{"compound": "Si(100)-(2×1) surface with every surface dimer terminated by one F per atom", "system": "etch step (*Si)GeF3 + HF(g) → *SiH + GeF4(g) (HF breaking the last Ge-Si back bond; once the site has reacted with 2 F2; Ge in place of the reacting Si atom), in-plane supercell area: 1.18 nm2", "method": "RPBE//r2SCAN+rVV10", "remark": "r2SCAN+rVV10 missed its lab check on barriers", "activation barrier (from the adsorbed state) [eV]": 1.99, "transition-state energy (relative to the separated reactants) [eV]": 2.04, "reverse barrier (from the adsorbed products) [eV]": 2.42, "overall barrier (largest rise from any state to a later one, desorption included) [eV]": 2.04}
{"compound": "SiO2(101) surface in the α-cristobalite phase with a silanol number of 4.9 OH/nm² (single silanols)", "system": "etch step (*O)3Si(CF3) + H2O(g) → (*O)2Si(CF3)(OH) + *OH (H2O breaking the Si-O back bond), lateral cell size: 1.63 nm²", "method": "HSE06-D3(BJ)//r2SCAN+rVV10 with a ωB97M-V cluster correction", "remark": "r2SCAN+rVV10 missed its lab check on barriers; a higher saddle may lie on the way", "activation barrier (from the adsorbed state) [eV]": 1.55, "transition-state energy (relative to the separated reactants) [eV]": 1.02, "reverse barrier [eV]": 0.99}